Simulation summary

CuV2O6 (P-1), (110) surface, 6.4 Å film by WC => calculated Eg 0.51 eV
SnLaMg (100) surface (P4/nmm), 13.8 Å film by HISS => calculated Eg 0.00 eV